- ZrN (space group Fm-3m, cubic), Ru solute, rich limits set by the pure elements or spontaneous vacancies, ignoring other compounds: RPBE on r2SCAN geometries (remark: the same calculation in r2SCAN missed its lab check; this route is in doubt) activation energy for Zr-vacancy-mediated diffusion at equilibrium under Zr-rich conditions, referenced to the most stable site 4.78 eV, N-rich equilibrium activation enthalpy of diffusion via V_Zr, with its most stable site as the zero of energy 2.32 eV